{"compound": "Li2Cu2NpTe4", "space_group": "No. 12", "method": "r2SCAN+rVV10", "absolute value of the nuclear quadrupole coupling constant of copper [MHz]": 3.57, "highest NQR transition frequency for Cu [MHz]": 2.03}